Calculated properties

TiNbMo2O6 in R3, rhombohedral, in the TiVMo2O6 lattice
functional: LDA
net moment: 0.03 μB/atom